Sb2Te3, freestanding sheet
functional: PW91
average in-plane Young's modulus of the sheet: 55.55 N/m